First-principles data

We ran DFT (r2SCAN) on oxygen vacancy with incorporated selenium near the interface between amorphous Al2O3 and the amorphous InGaZnO4 beneath it (at a depth of 0.6 Å in amorphous Al2O3 from interface 1) (remark: one site in one model; one charge is only metastable; includes a wider rearrangement of the stack; the same calculation in HSE06 missed its lab check) and found that its thermodynamic transition level ε(+2/+1) relative to the valence band maximum of amorphous InGaZnO4 is 1.60 eV. When H interstitial near the interface of noncrystalline SiO2 on noncrystalline InGaZnO4 (model 2) (0.4 Å from interface 2 in a-SiO2, bonded to 1 O for q = +1 and to 1 Zn for q = -1) is calculated with DFT (r2SCAN) (remark: one site in one model; a metastable level in HSE06; the H stays a proton, with its electrons on the stack's own atoms; its depth differs with its charge; the same calculation in HSE06 missed its lab check), the thermodynamic transition level ε(0/-1) relative to the valence band maximum of amorphous InGaZnO4 is 1.30 eV. We ran HISS on Sn on Ga's site with added H near the interface of amorphous HfO2 on amorphous InGaZnO4 (6.2 Å into the amorphous InGaZnO4 from interface 1) (remark: one site in one model; a metastable level in HSE06; the glass itself may hold the carrier; the same calculation in HSE06 missed its lab check) and found that its thermodynamic transition level ε(+1/0) relative to the valence band maximum of amorphous InGaZnO4 is 2.83 eV.